Simulation summary

At the r²SCAN+rVV10 level, the reaction AlEt3 → AlEt2* + Et* (AlEt3 = triethylaluminium) at a full inhibitor layer of (dimethylamino)trimethylsilane (bound by SiMe3(NMe2) → SiC5H14N* + ½ H2; 1.9 per nm²), less one molecule per cell, on bare Ru(0001) (1.57 nm² cell) shows a Bader charge of the reacting Ru atom at the transition state of 0.07 e, a Bader charge of the reacting Al atom at the transition state of 2.07 e and a Bader charge of the reacting C atom at the transition state of -0.24 e.